DFT results

Task: estimate the r²SCAN+rVV10 result for monoclinic GaC (P2$_{1}$/c).
Answer: density 4.66 g/cm³, energy above competing phases 50 meV/atom, cohesive energy 5.32 eV/atom and states at Fermi level 0.20 per eV per atom

Task: estimate the r2SCAN result for tetragonal La$_{2}$Fe$_{3}$Sn$_{5}$ (I-42m).
Answer: density 7.62 g/cm³, energy above competing phases 258 meV/atom, cohesive energy 4.01 eV/atom and states at Fermi level 0.41 per eV per atom

Q: What does r2SCAN give for orthorhombic AlRhZrO$_{5}$ (Pca2$_{1}$)?
A: The density is 5.55 g/cm³, the energy above competing phases is 93 meV/atom and the cohesive energy is 6.25 eV/atom.

Task: estimate the r2SCAN result for trigonal Fe$_{2}$Ru$_{3}$Si (P-3m1).
Answer: density 9.58 g/cm³, energy above competing phases 5 meV/atom, cohesive energy 5.78 eV/atom and states at Fermi level 0.37 per eV per atom

Q: What does r2SCAN give for low-temperature Co$_{3}$Sn$_{2}$?
A: The density is 8.99 g/cm³, the energy above competing phases is 97 meV/atom, the cohesive energy is 4.04 eV/atom and the states at Fermi level is 0.63 per eV per atom.

Task: estimate the r2SCAN result for tetragonal HfGeS (P4/nmm).
Answer: density 9.02 g/cm³, energy above competing phases -42 meV/atom, cohesive energy 5.58 eV/atom and states at Fermi level 0.13 per eV per atom
When HfGeS (P4/nmm) is measured, the density is 9.09 g/cm³ (tetragonal, X-ray density).

Q: What does r²SCAN+U give for monoclinic Ga$_{2}$CrO$_{5}$ (C2/m)?
A: The density is 5.34 g/cm³ and the energy above competing phases is 36 meV/atom.

Task: estimate the r2SCAN result for Mn5Pd2Au (P4/mmm).
Answer: density 9.38 g/cm³, energy above competing phases 51 meV/atom, cohesive energy 3.82 eV/atom and states at Fermi level 0.50 per eV per atom

Task: estimate the r2SCAN result for hexagonal Al$_{3}$C (P6$_{3}$22).
Answer: density 2.93 g/cm³, energy above competing phases 398 meV/atom, cohesive energy 4.33 eV/atom and states at Fermi level 0.33 per eV per atom

Q: What does r²SCAN+rVV10 give for triclinic AuSbTe$_{3}$ (P1)?
A: The density is 8.10 g/cm³, the energy above competing phases is 16 meV/atom, the cohesive energy is 2.91 eV/atom and the states at Fermi level is 0.27 per eV per atom.

Task: estimate the r2SCAN result for orthorhombic V$_{5}$Ni (Cmmm).
Answer: density 6.77 g/cm³, cohesive energy 4.74 eV/atom and states at Fermi level 0.978 per eV per atom

Task: estimate the r²SCAN+rVV10 result for trigonal ScSbN (P3m1).
Answer: density 5.88 g/cm³, energy above competing phases 522 meV/atom, cohesive energy 4.92 eV/atom and states at Fermi level 0.23 per eV per atom

Q: What does r2SCAN give for tetragonal TiTa$_{2}$AgZnSn$_{2}$Ge (P4mm)?
A: The density is 10.13 g/cm³, the energy above competing phases is 240 meV/atom, the cohesive energy is 4.44 eV/atom and the states at Fermi level is 0.44 per eV per atom.

Q: What does r2SCAN give for orthorhombic Ga$_{8}$Si (Cmce)?
A: The density is 5.69 g/cm³, the energy above competing phases is 67 meV/atom, the cohesive energy is 2.98 eV/atom and the states at Fermi level is 0.23 per eV per atom.

Task: estimate the r²SCAN+rVV10 result for triclinic TaBF$_{8}$ (P-1).
Answer: density 4.47 g/cm³, energy above competing phases 4 meV/atom and cohesive energy 5.47 eV/atom

Task: estimate the r²SCAN+U result for triclinic Cu$_{5}$O$_{4}$ (P-1).
Answer: density 6.49 g/cm³